With HSE06 hybrid DFT, we obtain for KMg3CdP3 (Pmm2, no. 25) a calculated band gap of 1.80 eV.

With HSE06 hybrid DFT, we obtain for the (001) surface of Ti3Zn2N (P4132) (6.8 Å film) a calculated band gap of 0.00 eV.

When bulk CdTe (F-43m) is measured, the band gap is 1.47 eV (300 K). Calculations on a (010)-oriented CdTe surface (Pbca, no. 61) (18.4 Å film) with r²SCAN+D3(BJ) yield a calculated band gap of 1.68 eV.

Calculations on a (110)-oriented Zr2Ti2VN5 surface (I4mm, no. 107) (8.7 Å film) with HSE06 hybrid DFT yield a calculated band gap of 0.00 eV.

With GGA-PBEsol, we obtain for a (100)-oriented FeCoPt4Ni2 surface (I4/mmm, no. 139) (7.6 Å film) a calculated band gap of 0.00 eV.

With AK13, we obtain for RbInSe2 (C2/m) a calculated band gap of 2.39 eV.

With HSE06 hybrid DFT, we obtain for the (010) surface of Cd4ZnSe2Te3 (Imm2) (4.4 Å film) a calculated band gap of 2.51 eV.

With GGA-PBEsol, we obtain for the (10-11) surface of Ti2PdCu2Zn2 (R-3m) (10.8 Å film) a calculated band gap of 0.00 eV.

Calculations on IrGa2 (P-62m, no. 189) with HSE06 hybrid DFT yield a calculated band gap of 0.00 eV.

Calculations on the (100) surface of Sr2Pd2Bi3 (C2/m) (15.9 Å film) with r2SCAN meta-GGA yield a calculated band gap of 0.00 eV.

In experiments on MnO (manganosite, Fm-3m), the band gap is 3.6 eV. With HSE06 hybrid DFT, we obtain for MnO (P-62m, no. 189) (remark: doubtful) a calculated band gap of 0.44 eV.

With HSE06 hybrid DFT, we obtain for a (010)-oriented Hg3S2Te surface (Cc, no. 9) (6.5 Å film) a calculated band gap of 1.68 eV.